DFT results

Within DFT-LDA, neutral interstitial Al in dhcp Al (48-atom supercell, elemental reference states) (remark: doubtful: it includes the strain energy of another functional's geometry) is found to have a formation energy of 2.01 eV.

Within MACE-MPA-0 (machine-learned potential), a neutral vacant Zn site (site 1 of 4) in monoclinic Mg1 S4 Se1 Zn4 (space group #8) (30-atom supercell, elemental reference states) is found to have a formation energy of 3.30 eV.